Simulation summary

F-adsorbed Si-terminated CoSi$_2$(111) surface of the fluorite phase, 1 F atom per cell, terminated with the top layer 0.77 Å above the next ((Co)) layer, surface cell area 147 Å² by r2SCAN → average Si–F bond length between deposited atoms and the substrate 1.61 Å
I4/mmm Pt2Si(112) with one adsorbed F atom per cell, surface cell area 137 Å² by r2SCAN → average Si–F bond length between deposited atoms and the substrate 1.61 Å